Simulation summary

Compound & Symmetry & Case & Theory & Debye temperature Θ_D from the average sound velocity [K] \\
\hline
Zr3Nb3Ir2 & Pmm2 & lattice parameters set to Ti3Nb3Ir2 values & GGA-PBEsol & 370.0 \\